Simulation summary

Crystal, Symmetry, System, Theory, Remark, Ionization energy [eV], lab value
CoCl3, -, "neutral Cl vacancy in a sheet, 32-atom cell", GGA-PBEsol, doubtful, 6.05, -
AlGa2NP2(100), I-4m2, 7.3 Å thin film, SOGGA, -, 5.06, -
SnCdPbTe3(010), Imm2, 12.6 Å thin film, HSE, -, 4.42, -
SrCrO4, I41/a, "(001) surface, 6.1 Å film", HSE, -, 8.10, -
Tl2HgGeTe4, I-42m, "(100) surface, 4.2 Å film", HSE, -, 5.40, -
Na2PdH6, Fm-3m, "(111) surface, 8.3 Å film", WC, -, 5.70, -
HfTeH2(11-20), R3m, 7.1 Å thin film, sX-LDA, -, 5.37, -
NiRb3O2, -, "thin (100)-oriented layer, around 9 angstroms thick, outermost rubidium swapped out for potassium", HSE, -, 2.27, -
CdS, R3m, "(11-20) surface, 4.1 Å film", GGA-PBEsol, -, 6.08, CdS (P63mc): ionisation energy = 7.21 eV
SiSn(100), C2, H-capped slab of thickness 8.5 Å, vdW-DF3-opt1, -, 5.09, -
K2PdS2, Cmc21, "(010) surface, 11.5 Å film", HSE, -, 3.74, -
VCa3N3(001), Cmcm, 10.0 Å thin film, r²SCAN, -, 2.96, -
AlFrPo2(001), C2/c, 12.3 Å thin film, HSE12, -, 5.22, -
W2SrBaO8(100), I-4m2, 11.8 Å thin film, GGA-PBEsol, -, 7.27, -
SnCs2BrI3(100), Immm, 14.4 Å thin film, rMS-RPBEl, -, 4.39, -
Ge2Si10H3, -, "two-dimensional structure, F substitution at the outermost H sites", r²SCAN, -, 6.91, -